Calculated properties

When a free-standing (100) film of 6 cation layers cut from monoclinic (P21/c) HfO2 (with 1 × (O added as a peroxide) on each face per 27 Å² cell) is calculated with r2SCAN+rVV10 (remark: the same calculation in HSE06 missed its lab check; the k-mesh can miss a band edge), the E_vac − E_VBM(bulk) on the side with the higher vacuum level is 9.04 eV and the bulk-referenced ionization potential on the side with the lower vacuum level is 8.13 eV.
When a free-standing (001) film of 8 cation layers cut from anatase (I41/amd) TiO2 (bare) is calculated with one-shot HSE06 on r2SCAN+rVV10 orbitals and geometries (remark: not checked against measurements; the k-mesh can miss a band edge), the ionisation potential averaged over the two faces is 7.51 eV.
When a polar o-phase (Pca21) HfO2 (001) film with 6 layers of metal ions and vacuum on both sides (polar axis c, 1×2 cell, with 2 × (OH⁻ added on the positive face and H⁺ added on the negative face), doped with 1 Ce for Hf per 52 Å² cell, dopants in the middle layers) is calculated with r2SCAN+rVV10 (remark: not checked against measurements; includes a lasting rearrangement of the host; sensitive to the arrangement of H; the k-mesh can miss a band edge), the ionization energy at the positive polar face is 6.90 eV, the ionization potential (IP) of the negative polar face is 5.62 eV, the electron affinity (positive polarization face) is 4.79 eV, the electron affinity (EA) on the face with negative polarisation charge is 3.51 eV and the theoretical energy band gap (counting any surface states) is 2.11 eV.
When an unsupported 8-cation-layer ZrO2 (110) slab cleaved from the monoclinic P21/c phase (double-sided H2O adsorption, 5 per side per 39 Å² cell) is calculated with one-shot HSE06 on r2SCAN+rVV10 orbitals and geometries (remark: this method missed its lab check; some molecules are loosely bound and turn easily; sensitive to the arrangement of H; the k-mesh can miss a band edge), the IP (bulk VBM, average of both sides) is 7.49 eV.
We ran r2SCAN+rVV10 on a free-standing (110) film of 4 cation layers cut from rutile (P42/mnm) GeO2 (at -2% biaxial strain, bare) (remark: not checked against measurements; the k-mesh can miss a band edge) and found that its ionisation potential averaged over the two faces is 8.38 eV, its electron affinity χ (two-surface average) is 5.80 eV and its theoretical energy band gap (counting any surface states) is 2.58 eV.
We ran r2SCAN+rVV10 on a free-standing wurtzite (P6_3mc) ZnO(11-20) slab with 5 cation layers (clean surface) (remark: not checked against measurements; the k-mesh can miss a band edge) and found that its ionisation potential averaged over the two faces is 6.23 eV, its electron affinity χ (two-surface average) is 4.51 eV and its theoretical energy band gap (counting any surface states) is 1.72 eV.
We ran one-shot HSE06 on r2SCAN+rVV10 orbitals and geometries on a free-standing (100) film of 6 cation layers cut from body-centred tetragonal (P42/mnm) GaN (orientation referred to a 5.5 Å × 5.5 Å × 3.2 Å cell, 2×1 periodic cell, after adsorption of 2 HF per 35 Å² on each face) (remark: not checked against measurements; sensitive to the arrangement of H; the k-mesh can miss a band edge) and found that its ionisation potential averaged over the two faces is 8.71 eV, its electron affinity χ (two-surface average) is 5.26 eV and its theoretical energy band gap (counting any surface states) is 3.45 eV.
We ran one-shot HSE06 on r2SCAN+rVV10 orbitals and geometries on a polar o-phase (Pca21) Hf0.5Zr0.5O2 (101) film with 8 layers of metal ions and vacuum on both sides (polar axis c, Hf and Zr in alternate planes, at -1.5% biaxial strain, with 1 × (OH⁻ added on the positive face and H⁺ added on the negative face) per 36 Å² cell) (remark: not checked against measurements; sensitive to the arrangement of H; the k-mesh can miss a band edge) and found that its ionization energy at the positive polar face is 6.96 eV, its ionization potential (IP) of the negative polar face is 6.92 eV, its electron affinity (positive polarization face) is 1.48 eV, its electron affinity (EA) on the face with negative polarisation charge is 1.44 eV and its theoretical energy band gap (counting any surface states) is 5.48 eV.
When free-standing α-Al2O3 in the corundum structure (R-3c, (01-12) slab, thickness = 8 cation layers) (1 oxygen per 24 Å² of each face exchanged for 2 fluorine apiece, indices for lattice parameters 4.8, 4.8 and 13.0 Å) is calculated with one-shot HSE06 on r2SCAN+rVV10 orbitals and geometries (remark: not checked against measurements; the k-mesh can miss a band edge), the ionisation potential averaged over the two faces is 10.29 eV, the electron affinity χ (two-surface average) is 3.40 eV and the theoretical energy band gap (counting any surface states) is 6.89 eV.
We ran one-shot HSE06 on r2SCAN+rVV10 orbitals and geometries on a free-standing fluorite-type CeO2 (Fm-3m) nanosheet with (111) faces and 5 cation layers (O → 2 F substitution, 1 per 51 Å² on each side) (remark: this method missed its lab check; the k-mesh can miss a band edge) and found that its IP (bulk VBM, average of both sides) is 8.38 eV.
We ran HSE06 on r2SCAN+rVV10 geometries on a free-standing (100) film of 5 cation layers cut from body-centred tetragonal (P42/mnm) AlN (clean slab, indexed to a 5.3 × 5.3 × 3.1 Å bulk cell) (remark: not checked against measurements; the k-mesh can miss a band edge) and found that its ionisation potential averaged over the two faces is 6.31 eV, its electron affinity χ (two-surface average) is 1.90 eV and its theoretical energy band gap (counting any surface states) is 4.41 eV.
When a freestanding MgO thin film with (110) surfaces and 10 cation layers derived from the Fm-3m rocksalt structure (2×2 supercell, 7 H2O adsorbed on each surface per 50 Å² cell) is calculated with r2SCAN+rVV10 (remark: the same calculation in HSE06 missed its lab check; some molecules are loosely bound and turn easily; sensitive to the arrangement of H; the k-mesh can miss a band edge), the IP (bulk VBM, average of both sides) is 7.12 eV.
We ran one-shot HSE06 on r2SCAN+rVV10 orbitals and geometries on a free-standing (001) film of 6 cation layers cut from polar orthorhombic (Pca21) HfO2 (polar axis c, 1×2 cell, with 2 × (OH⁻ added on the positive face and H⁺ added on the negative face), doped with 2 Sc for Hf and 1 O vacancy per 52 Å² cell, dopants in the outermost cation layer at the polarization's negative face) (remark: not checked against measurements; sensitive to the arrangement of H; the k-mesh can miss a band edge) and found that its ionization energy at the positive polar face is 7.48 eV, its ionization potential (IP) of the negative polar face is 6.37 eV, its electron affinity (positive polarization face) is 2.50 eV, its electron affinity (EA) on the face with negative polarisation charge is 1.39 eV and its theoretical energy band gap (counting any surface states) is 4.97 eV.
When free-standing α-Ga2O3 in the corundum structure (R-3c, (01-12) slab, thickness = 10 cation layers) (clean slab, indexed to a 5.0 × 5.0 × 13.4 Å bulk cell) is calculated with one-shot HSE06 on r2SCAN+rVV10 orbitals and geometries (remark: not checked against measurements; the k-mesh can miss a band edge), the ionisation potential averaged over the two faces is 7.79 eV, the electron affinity χ (two-surface average) is 3.71 eV and the theoretical energy band gap (counting any surface states) is 4.07 eV.